Simulation summary

[DFT-r2SCAN] YCo₂GaO₅ [#194]: gain of a spin spiral over the lowest collinear order = 1.5 meV per magnetic atom, twist of the spin spiral = 702 ° per nm, period of the spin spiral = 5 Å, angle from collinear of the spiral's nearest spins that turn = 60 °
[DFT-r2SCAN] MnCo3Ni4Ge4 [P-3m1]: gain of a spin spiral over the lowest collinear order = 0.0 meV per magnetic atom, twist of the spin spiral = 0 ° per nm, angle from collinear of the spiral's nearest spins that turn = 0.00 °
[DFT-r2SCAN] HfFe₂Si₂ [#57]: gain of a spin spiral over the lowest collinear order = 0.0 meV per magnetic atom, twist of the spin spiral = 0 ° per nm, angle from collinear of the spiral's nearest spins that turn = 0.00 °, share of a twist's cost that competing couplings take away = 15 %
[r²SCAN+U] CdFeInTiO6 [Pmn21]: gain of a spin spiral over the lowest collinear order = 11.7 meV per magnetic atom, twist of the spin spiral = 419 ° per nm, period of the spin spiral = 9 Å, angle from collinear of the spiral's nearest spins that turn = 39 °
[DFT-r2SCAN] GdLuO₃ [#62]: gain of a spin spiral over the lowest collinear order = 0.0 meV per magnetic atom, angle from collinear of the spiral's nearest spins that turn = 0.00 °, twist of the spin spiral = 0 ° per nm
[r²SCAN+U] Mg₅MnV₂O₈ [#6]: gain of a spin spiral over the lowest collinear order = 4.6 meV per magnetic atom, twist of the spin spiral = 464 ° per nm, period of the spin spiral = 8 Å, angle from collinear of the spiral's nearest spins that turn = 69 °
[DFT-r2SCAN] B2 CoGa [#221]: gain of a spin spiral over the lowest collinear order = 0.0 meV per magnetic atom, twist of the spin spiral = 0 ° per nm, angle from collinear of the spiral's nearest spins that turn = 0.00 °
[r²SCAN+U] Mo3O8 [C2/m]: gain of a spin spiral over the lowest collinear order = 0.0 meV per magnetic atom, twist of the spin spiral = 0 ° per nm, angle from collinear of the spiral's nearest spins that turn = 0.00 °
[r²SCAN+U] Fe₃GaO₄F₄ [#26]: gain of a spin spiral over the lowest collinear order = 6.7 meV per magnetic atom, twist of the spin spiral = 292 ° per nm, period of the spin spiral = 12 Å, angle from collinear of the spiral's nearest spins that turn = 89 °
[DFT-r2SCAN] pyrochlore Cd₂Ru₂O₇: gain of a spin spiral over the lowest collinear order = 0.0 meV per magnetic atom, twist of the spin spiral = 0 ° per nm, angle from collinear of the spiral's nearest spins that turn = 0.00 °
[DFT-r2SCAN] La₃Co₂TlSn₆ [#65]: gain of a spin spiral over the lowest collinear order = 0.0 meV per magnetic atom, angle from collinear of the spiral's nearest spins that turn = 0.00 °, twist of the spin spiral = 0 ° per nm
[r²SCAN+U] LiCu₂O₂ [#62]: gain of a spin spiral over the lowest collinear order = 0.9 meV per magnetic atom, twist of the spin spiral = 363 ° per nm, period of the spin spiral = 10 Å, angle from collinear of the spiral's nearest spins that turn = 50 °
[r²SCAN+U] CuFeSc2O5 [P63/mmc]: gain of a spin spiral over the lowest collinear order = 14.9 meV per magnetic atom, period of the spin spiral = 5 Å, angle from collinear of the spiral's nearest spins that turn = 60 °, twist of the spin spiral = 733 ° per nm
[DFT-r2SCAN] MnInO3 [P63cm]: gain of a spin spiral over the lowest collinear order = 0.0 meV per magnetic atom, twist of the spin spiral = 0 ° per nm, angle from collinear of the spiral's nearest spins that turn = 0.00 °
[r²SCAN+U] Bi₂CoMnO₆ [#15]: gain of a spin spiral over the lowest collinear order = 0.0 meV per magnetic atom, share of a twist's cost that competing couplings take away = 45 %, angle from collinear of the spiral's nearest spins that turn = 0.00 °, twist of the spin spiral = 0 ° per nm
[r²SCAN+U] BaCu2O3 [P43212]: gain of a spin spiral over the lowest collinear order = 0.0 meV per magnetic atom, twist of the spin spiral = 0 ° per nm, angle from collinear of the spiral's nearest spins that turn = 0.00 °